Computed values

[MACE-MPA-0+D3(BJ) (machine-learned potential)] (001)-oriented tetragonal CaLiAs surface (P4/nmm, No. 129), 13.7 Å film: surface energy σ = 0.9 J/m^2